Computed values

compound	space group	functional	result
BaAlAu2Zn	I-4m2	MACE-MPA-0 (machine-learned potential)	elastic stiffness coefficient c44 29.02 GPa; Poisson's ratio ν_H in the Hill approximation 0.331; longitudinal wave speed c_L in a polycrystal 2.913 km/s; transverse wave speed c_T in a polycrystalline solid 1.463 km/s; θ_D from elastic constants 170.1 K
CsNaCrCl6	P312	GGA-PBEsol	elastic stiffness coefficient c44 6.00 GPa; highest spin magnetic moment among all atomic sites 1.981 μ_B